- cyclo[CH(CH₂CH₃)CH₂CH₂CH₂CH₂] surface species on iridium (211): optB88-vdW//rev-vdW-DF2 (remark: the same calculation in rev-vdW-DF2 missed its lab check) adsorption energy (negative if bound) -1.08 eV, formation energy (against CH4(g) and H2(g)) 3.57 eV